hafnium(IV) silicate (HfSiO$_4$) in #141, gap: HSE06, wavelength: 266, thickness: 500 | r2SCAN with independent particles and HSE06's gap, at 266 nm | n at 266 nm (for ħω < direct E$_g$): 1.98 | birefringence Δn at 266 nm for a photon energy below the direct gap: 0.058